DFT results

TaNb2In (P2/m, monoclinic), 1:1 superlattice by r2SCAN meta-GGA => mean interatomic distance between tantalum and its 6 nearest neighbouring atoms 3.011 Å, mean interatomic distance between indium and its 6 nearest neighbouring atoms 3.057 Å